First-principles data

| Crystal | Symmetry | System | Method | Result |
|---|---|---|---|---|
| AlRu2Sc (3 3 1) | Fm-3m | - | DFT-r2SCAN | surface energy 2.1 J/m² |
| Tl2TiS4 | Pbca | - | DFT-r2SCAN | net moment 0.0 μB per atom |
| TiGaAl2 | I4/mmm | - | r²SCAN with the coupling to phonons | Sommerfeld coefficient γ in r2SCAN, with any correction for spin-orbit coupling 4.03 mJ/(mol K²) |
| Bi2O9W2 | Pbcn | - | G0W0 with the Bethe-Salpeter equation (from r²SCAN) | energy of the lowest direct exciton by G0W0 and the Bethe-Salpeter equation 3.63 eV; binding energy of the lowest singlet exciton on G0W0's levels 0.329 eV |
| Mg3FeAl9Si5 | P-62m | - | phonons alone in r²SCAN, at 300 K | mean free path of electrons at 300 K in r2SCAN, with any correction for spin-orbit coupling 6.6 nm; phonon-limited resistivity at 300 K 49.86 μΩ cm |
| MgCdZn2Te4 | I-4 | temperature: 300 | DFT-r2SCAN | lattice thermal conductivity along c at 300 K by the Boltzmann equation in r2SCAN 6.70 W/(m K) |
| juangodoyite C2CuNa2O6 | - | - | r²SCAN+U | bulk modulus 53 GPa |
| rubidium hydrogen selenate (RbHSeO4) | P2_12_12_1 | - | r²SCAN+rVV10 | bulk modulus 24 GPa |
| La2O5Zr | Pnma | - | Boltzmann equation in r²SCAN | share of the lattice thermal conductivity that is tunnelling between modes at 300 K by the Boltzmann equation in r2SCAN 27.56 %; mean width of the phonons, as a share of their frequency, at 300 K by the Boltzmann equation in r2SCAN 6.85 %; mean lattice thermal conductivity in r2SCAN at 300 K 1.94 W/(m K) |
| InSSc2 | R-3m | - | DFT-r2SCAN | volume 21 Å³ per atom |
| alpha-zinc metaphosphate | - | - | DFT-r2SCAN | net moment 0.0 μB per atom |
| MgMnFe | Amm2 | - | DFT-r2SCAN | shear modulus 52 GPa; Young's modulus 124 GPa |
| Ag2Ga2Se3Te | C2 | - | r²SCAN+rVV10 | bulk modulus 56 GPa |
| CoGe6Lu2 | Amm2 | - | the bands' velocities (r²SCAN, with PBEsol's spin-orbit correction) | plasma energy in r2SCAN, with any correction for spin-orbit coupling 3.96 eV |
| Fe3Si2Zr (10-11) | P6/mmm | - | DFT-r2SCAN | work function 4.4 eV |
| Mg7Sn | P-6m2 | - | DFT-r2SCAN | density 2.66 g/cm³; energy above competing phases 54 meV/atom; cohesive energy 1.95 eV/atom; states at Fermi level 0.43 per eV per atom |
| BiO6Sr2V | Cmc2_1 | - | r²SCAN+U | shear modulus 26 GPa; Young's modulus 68 GPa |
| O9YZr4 | P1 | - | DFT-HSE06 | calculated band gap 1.0 eV |
| Li2O11Ta4 (10-17) | R-3c | - | DFT-r2SCAN | surface energy 1.2 J/m² |
| Ca2Ga6O11 | Pnnm | - | PBE0 | energy of formation -2.2 eV per atom |
| Mn3PdS6 | R-3 | - | Boltzmann equation in r²SCAN | share of the lattice thermal conductivity that is tunnelling between modes in r2SCAN at 300 K 10 %; mean width of the phonons, as a share of their frequency, in r2SCAN at 300 K 2.5 % |
| Sc4N3 | R-3m | (0001) surface | DFT-r2SCAN | work function 4.7 eV |
| As2MgZn2 | P-3m1 | temperature: 300 | r²SCAN+rVV10 | lattice thermal conductivity along c at 300 K by the Boltzmann equation in r2SCAN 2.11 W/(m K) |
| 4H-zinc monosulfide | - | - | DD-RSH-CAM with spin-orbit coupling | calculated excess of the least direct gap over the band gap by DD-RSH-CAM 0.00 eV |
| CdCu2Se4Si | P-42m | - | DFT-r2SCAN | net moment 0.0 μB per atom |
| yavapaiite-type GeO8P2Sr (1 0 1) | C2/m | - | DFT-r2SCAN | surface energy 0.8 J/m² |
| AsCuGa2Se2 | I-4m2 | - | DD-r²SCANH with spin-orbit coupling | excess of the least direct gap over the band gap by DD-r2SCANH 0.00 eV |
| BaRu4Sb12 | Im-3 | - | DFT-r2SCAN | spin polarisation of the current, negative for the minority spin 0.00 %; lowest plasma frequency of any direction 1.55 eV; highest plasma frequency of any direction 1.55 eV; resistivity times mean free path 62.6 10⁻¹⁶ Ω m²; resistivity times mean free path, along the best axis 62.6 10⁻¹⁶ Ω m²; resistivity times mean free path, along the worst axis 62.6 10⁻¹⁶ Ω m² |
| Ba3SiO5 | I4/mcm | - | r²SCAN0 | energy of formation -3.2 eV per atom |
| Ba3LiO21Ta3Zr5 | Cmc2_1 | - | DFT-HSE06 | calculated least direct gap 4.72 eV |
| HfO5Y2 | Pnma | - | DFT-r2SCAN | bulk modulus 160 GPa |
| Cu3TiZn | Cmcm | - | DFT-r2SCAN | product of λ and the phonons' mean square energy 69.1 meV²; logarithmic mean energy of the phonons that couple in r2SCAN 14.5 meV |